First-principles data

| Formula | Space group | Case | Method | Remark | Result |
|---|---|---|---|---|---|
| monoclinic gallium oxide | - | (Zr_Ga + Vac_O) complex, Ga site: 6-fold O coordination, mean distance 2.00 Å, O site: 3-fold Ga coordination, mean distance 1.87 Å, net moment 0 μB (q = +1) and 1 μB (q = 0) | HSE06 + one-dimensional multiphonon theory | the pair isn't bound at some charges; other routes probably dominate; such values missed their lab check badly, and real capture can be far faster | direct multiphonon capture cross-section at 300 K (electron capture at charge +1) 9.4e-23 cm²; direct multiphonon capture cross-section at 450 K (electron capture at charge +1) 1.1e-21 cm²; direct multiphonon capture coefficient at 300 K (electron capture at charge +1) 2.1e-15 cm³/s; activation energy of the capture cross-section near 300 K (electron capture at charge +1) 0.19 eV |
| wurtzite AlN | P63mc | Ca on Al's site next to a vacancy of Al, net spin 2 μB at charge -2 and 1 μB at charge -3, in a metastable form at charge -2 | HSE06 + one-dimensional multiphonon theory | the pair isn't bound at some charges; the carrier changes its orbital on the way; from an extrapolated curve; other routes probably dominate; such values missed their lab check badly, and real capture can be far faster | direct multiphonon capture cross-section at 300 K (hole capture at charge -3) 6e-22 cm²; direct multiphonon capture cross-section at 150 K (hole capture at charge -3) 4.5e-22 cm²; direct multiphonon capture cross-section at 450 K (hole capture at charge -3) 1.9e-21 cm²; direct multiphonon capture coefficient at 300 K (hole capture at charge -3) 5.6e-15 cm³/s; activation energy of the capture cross-section near 300 K (hole capture at charge -3) 0.05 eV |
| wurtzite gallium nitride | P63mc, No. 186 | Ta_i center, spin-polarized, total moment 1 μB at charge state +4 and 0 μB at charge state +3, not the lowest-energy structure but a metastable one at charge state +4 | HSE06 + one-dimensional multiphonon theory | the same atoms are lower as another defect; an unsure charge correction; from an extrapolated curve; other routes probably dominate; such values missed their lab check badly, and real capture can be far faster | direct multiphonon capture cross-section at 300 K (electron capture at charge +4) 4.1e-22 cm²; direct multiphonon capture cross-section at 150 K (electron capture at charge +4) 2.3e-23 cm²; direct multiphonon capture cross-section at 450 K (electron capture at charge +4) 8.5e-21 cm²; direct multiphonon capture coefficient at 300 K (electron capture at charge +4) 1.1e-14 cm³/s; activation energy of the capture cross-section near 300 K (electron capture at charge +4) 0.17 eV |
| carbon (C) | Fd-3m, No. 227 | Cl_C center, total magnetic moment 2 μB for q = +1 and 3 μB for q = 0 | r²SCAN + one-dimensional multiphonon theory with HSE06 coupling | the spin is unsure; the carrier changes its orbital on the way; from an extrapolated curve; other routes probably dominate; such values missed their lab check badly, and real capture can be far faster | direct multiphonon capture cross-section at 300 K (electron capture at charge +1) 4.1e-20 cm²; direct multiphonon capture cross-section at 300 K (hole capture at charge 0) 6.7e-21 cm² |
| IGZO (InGaZnO4) | P2/m, No. 10 | (Vac_In + H_i) complex, cation-ordered model, 6-fold O-coordinated In site, mean neighbour distance 2.19 Å, spin moment 1 μB at charge -1 and 0 μB at charge -2 | r²SCAN + one-dimensional multiphonon theory with HSE06 coupling | such values missed their lab check badly, and real capture can be far faster | direct multiphonon capture cross-section at 300 K (electron capture at charge -1) 2.2e-19 cm² |
| wurtzite zinc oxide | - | As_O center, total magnetic moment 1 μB for q = +4 and 0 μB for q = +3 | HSE06 + one-dimensional multiphonon theory | it has rearranged away from the named sites; one charge is never the lowest (negative U); the same atoms are lower as another defect; an unsure charge correction; from an extrapolated curve; other routes probably dominate; such values missed their lab check badly, and real capture can be far faster | direct multiphonon capture cross-section at 300 K (electron capture at charge +4) 3.3e-18 cm²; direct multiphonon capture cross-section at 150 K (electron capture at charge +4) 3.4e-19 cm²; direct multiphonon capture cross-section at 450 K (electron capture at charge +4) 1.8e-17 cm²; direct multiphonon capture coefficient at 300 K (electron capture at charge +4) 7.7e-11 cm³/s; activation energy of the capture cross-section near 300 K (electron capture at charge +4) 0.11 eV |
| HZO (HfZrO4) | Pc, No. 7 | La_Zr center, total magnetic moment 1 μB for q = 0 and 0 μB for q = -1 | HSE06 + one-dimensional multiphonon theory | the same atoms are lower as another defect; the host also self-traps holes; from an extrapolated curve; near or past the s-wave limit, so it only shows fast capture; such values missed their lab check badly, and real capture can be far faster | direct multiphonon capture cross-section at 300 K (hole capture at charge -1) 7.8e-14 cm²; direct multiphonon capture cross-section at 150 K (hole capture at charge -1) 1.4e-13 cm²; direct multiphonon capture cross-section at 450 K (hole capture at charge -1) 5.6e-14 cm²; direct multiphonon capture coefficient at 300 K (hole capture at charge -1) 5.8e-07 cm³/s; activation energy of the capture cross-section near 300 K (hole capture at charge -1) -0.02 eV |
| monoclinic hafnium oxide | - | (Vac_O + H_i) complex, O site in a shell of 4 Hf, mean radius 2.20 Å, charge states -1 and -2 with net moments of 0 μB and 1 μB respectively | HSE06 + one-dimensional multiphonon theory | such values missed their lab check badly, and real capture can be far faster | direct multiphonon capture cross-section at 300 K (electron capture at charge -1) 4.3e-17 cm²; direct multiphonon capture cross-section at 150 K (electron capture at charge -1) 5.9e-18 cm²; direct multiphonon capture cross-section at 450 K (electron capture at charge -1) 1.1e-16 cm²; direct multiphonon capture coefficient at 300 K (electron capture at charge -1) 4e-10 cm³/s; activation energy of the capture cross-section near 300 K (electron capture at charge -1) 0.07 eV |
| diamond cubic silicon | Fd-3m, No. 227 | (Pt_Si + Sb_Si) complex, total magnetic moment 1 μB for q = 0 and 0 μB for q = -1 | r²SCAN + one-dimensional multiphonon theory with HSE06 coupling | the spin is unsure; the carrier changes its orbital on the way; such values missed their lab check badly, and real capture can be far faster | direct multiphonon capture cross-section at 300 K (electron capture at charge 0) 2.1e-15 cm² |
| alpha-quartz SiO2 | P3221 | Al on Si's site next to interstitial F, net spin 1 μB at charge +1 and 0 μB at charge 0 | HISS + one-dimensional multiphonon theory with HSE06 coupling | the same atoms are lower as another defect; from an extrapolated curve; such values missed their lab check badly, and real capture can be far faster | direct multiphonon capture cross-section at 300 K (hole capture at charge 0) 4.9e-16 cm² |
| zinc-blende GaAs | F-43m | interstitial C, net spin 1 μB at charge +1 and 2 μB at charge 0, in a metastable form at charge +1 | HSE06 + one-dimensional multiphonon theory | the spin is unsure; such values missed their lab check badly, and real capture can be far faster | direct multiphonon capture cross-section at 300 K (hole capture at charge 0) 7.8e-15 cm²; direct multiphonon capture cross-section at 150 K (hole capture at charge 0) 9e-15 cm²; direct multiphonon capture cross-section at 450 K (hole capture at charge 0) 6.6e-15 cm²; direct multiphonon capture coefficient at 300 K (hole capture at charge 0) 1.2e-07 cm³/s; activation energy of the capture cross-section near 300 K (hole capture at charge 0) -0.01 eV |
| alpha-Al2O3 | R-3c | interstitial Ni, net spin 2 μB at charge +2 and 1 μB at charge +1 | HSE06 + one-dimensional multiphonon theory | from an extrapolated curve; other routes probably dominate; depends on where the coupling is taken; such values missed their lab check badly, and real capture can be far faster | direct multiphonon capture cross-section at 300 K (electron capture at charge +2) 8.6e-19 cm²; direct multiphonon capture cross-section at 150 K (electron capture at charge +2) 8.9e-19 cm²; direct multiphonon capture cross-section at 450 K (electron capture at charge +2) 1.9e-18 cm²; direct multiphonon capture coefficient at 300 K (electron capture at charge +2) 1.6e-11 cm³/s; activation energy of the capture cross-section near 300 K (electron capture at charge +2) 0.03 eV |
| anatase titanium dioxide | - | Vac_Ti center, spin-polarized, total moment 2 μB at charge state 0 and 1 μB at charge state -1, not the lowest-energy structure but a metastable one at charge state 0 | HISS + one-dimensional multiphonon theory with HSE06 coupling | one charge is never the lowest (negative U); one vibration describes it poorly; the carrier changes its orbital on the way; the host also self-traps holes; from an extrapolated curve; such values missed their lab check badly, and real capture can be far faster | direct multiphonon capture cross-section at 300 K (hole capture at charge -1) 1.7e-14 cm² |
| 4H-silicon carbide | - | (Ge_Si + Mg_Si) complex, on a hexagonal Si lattice site and a quasi-cubic Si lattice site, respectively, total spin moment 1 μB in the -1 charge state and 0 μB in the -2 charge state | r²SCAN + one-dimensional multiphonon theory with HSE06 coupling | the pair isn't bound at some charges; other routes probably dominate; such values missed their lab check badly, and real capture can be far faster | direct multiphonon capture cross-section at 300 K (electron capture at charge -1) 1.5e-24 cm² |
| C-type yttrium oxide | - | Sb_Y center, Y site in a shell of 6 O, mean radius 2.28 Å, charge states -1 and -2 with net moments of 1 μB and 0 μB respectively | DD-r²SCAN + one-dimensional multiphonon theory with HSE06 coupling | one charge is never the lowest (negative U); such values missed their lab check badly, and real capture can be far faster | direct multiphonon capture cross-section at 300 K (electron capture at charge -1) 2e-18 cm² |